* hexagonal Mg₁₅Ga (P-6m2): DFT (r2SCAN) ωp 5.70 eV, rms Fermi velocity ⟨v_F²⟩^(1/2) 8.72 ×10⁵ m/s, λ × ρ0 14.0 ×10⁻¹⁶ Ω m², lowest plasma frequency ωp 5.69 eV, ωp,max 5.70 eV, resistivity × MFP along the best axis 13.9 ×10⁻¹⁶ Ω m²
* BaAgGa (P213): DFT (r2SCAN) ωp 1.60 eV, rms Fermi velocity ⟨v_F²⟩^(1/2) 3.52 ×10⁵ m/s, λ × ρ0 70.5 ×10⁻¹⁶ Ω m²